Compound, Space group, Theory, Result
GeI2, P63mc, r2SCAN+rVV10, modulus of rigidity 10.2 GPa; Young's modulus 25.8 GPa; Poisson's ratio (μ) 0.26; ρ 5.08 g cm⁻³; incompressibility K 17.2 GPa; universal elastic anisotropy (A_U) 1.1
Ba3Nb2VO9, P-3m1, r2SCAN+U, B_0 146 GPa